[r2SCAN meta-GGA] rhombohedral LaCs3Br6 (R-3c): mass density = 3.55 g/cm3, ΔE vs. competing phases = 9 meV/atom, cohesion energy = 3.57 eV atom⁻¹
[r2SCAN meta-GGA] cubic AgBa3NaTe3 (Pm-3m): mass density = 4.64 g/cm3, ΔE vs. competing phases = 263 meV/atom, cohesion energy = 3.45 eV atom⁻¹
[r2SCAN meta-GGA] MgScVO4 (Imma): mass density = 3.90 g/cm3, cohesion energy = 6.25 eV atom⁻¹
[r2SCAN meta-GGA] tetragonal Co4LaB4 (P4_2/n), ISPIN = 1: mass density = 7.33 g/cm3, cohesion energy = 5.65 eV atom⁻¹, density of states at the Fermi level = 0.388 per eV per atom
[r2SCAN meta-GGA] tetragonal Ca2BN5 (P4/mmm): mass density = 2.40 g/cm3, ΔE vs. competing phases = 138 meV/atom, cohesion energy = 5.04 eV atom⁻¹
[vdW-DF-cx] cubic perovskite ZrCaO3: mass density = 4.30 g/cm3, ΔE vs. competing phases = 200 meV/atom; vs lab value: ZrCaO3 (perovskite type, Pnma): density 4.621 g/cm³ (X-ray cell volume)
[r2SCAN+D4] orthorhombic PBr3 (Pnma): mass density = 3.42 g/cm3, ΔE vs. competing phases = -55 meV/atom; vs lab value: density 3.47 g/cm³ (from unit cell)
[r2SCAN meta-GGA] tetragonal RuSrO4 (I4_1/a): mass density = 4.80 g/cm3, ΔE vs. competing phases = -2 meV/atom, cohesion energy = 5.05 eV atom⁻¹
[DFT (PBE)] hexagonal ZnTe (P6_3/mmc): mass density = 6.62 g/cm3, ΔE vs. competing phases = 315 meV/atom, cohesion energy = 1.92 eV atom⁻¹, density of states at the Fermi level = 0.32 per eV per atom; vs lab value: ZnTe (F-43m): density 5.65 g/cm³, cohesive energy 2.28 eV per atom (heats of formation)
[rev-vdW-DF2] trigonal Ca2Ba2LiN3 (P3m1): mass density = 3.99 g/cm3, density of states at the Fermi level = 0.564 per eV per atom
[r2SCAN+rVV10] CuSiB6S2 (P-1): mass density = 3.13 g/cm3, cohesion energy = 5.48 eV atom⁻¹
[r2SCAN meta-GGA] triclinic Mo2NiS4 (P-1): mass density = 5.64 g/cm3, ΔE vs. competing phases = 74 meV/atom, cohesion energy = 4.73 eV atom⁻¹, density of states at the Fermi level = 0.18 per eV per atom
[DFT (PBE)] orthorhombic Sn4NaRb3 (Cmcm): mass density = 3.79 g/cm3, cohesion energy = 2.29 eV atom⁻¹
[r2SCAN+rVV10] rhombohedral RuTlF6 (R-3): mass density = 5.91 g/cm3, ΔE vs. competing phases = -71 meV/atom, cohesion energy = 3.89 eV atom⁻¹
[DFT-LDA] cubic ScKCs2Cl6 (Fm-3m): mass density = 3.18 g/cm3
[DFT (PBE)] Na3H(OH)2 (Ama2): mass density = 1.61 g/cm3, ΔE vs. competing phases = 8 meV/atom, cohesion energy = 3.07 eV atom⁻¹
[r2SCAN meta-GGA] cubic Ru2RbO6 (Fd-3m): mass density = 4.98 g/cm3, cohesion energy = 4.57 eV atom⁻¹, density of states at the Fermi level = 0.327 per eV per atom
[r2SCAN meta-GGA] cubic Ga2Ta6CN (Fm-3m): mass density = 13.63 g/cm3, ΔE vs. competing phases = 439 meV/atom, cohesion energy = 6.81 eV atom⁻¹, density of states at the Fermi level = 0.90 per eV per atom
[r2SCAN meta-GGA] orthorhombic MgNaN (Pbcm): mass density = 2.50 g/cm3, ΔE vs. competing phases = 75 meV/atom, cohesion energy = 2.99 eV atom⁻¹
[r2SCAN+rVV10] rhombohedral H22Si12C4O21 (R3): mass density = 1.31 g/cm3, ΔE vs. competing phases = 35 meV/atom, cohesion energy = 5.07 eV atom⁻¹
[r2SCAN meta-GGA] Li8SnSi (C2/m): mass density = 2.01 g/cm3, ΔE vs. competing phases = 19 meV/atom, cohesion energy = 2.36 eV atom⁻¹, density of states at the Fermi level = 0.13 per eV per atom
[r2SCAN meta-GGA] cubic ZnNi2Si (Fm-3m): mass density = 7.87 g/cm3, ΔE vs. competing phases = 59 meV/atom, cohesion energy = 4.23 eV atom⁻¹, density of states at the Fermi level = 0.40 per eV per atom
[r2SCAN+rVV10] K2TlPaTe4 (I-42m): mass density = 5.67 g/cm3, cohesion energy = 3.47 eV atom⁻¹
[r2SCAN+U] hexagonal Fe5LiO8 (P6_3mc): mass density = 4.77 g/cm3, ΔE vs. competing phases = 34 meV/atom; vs lab value: Fe5LiO8 (inverse spinel, P4332): density 4.752 g/cm³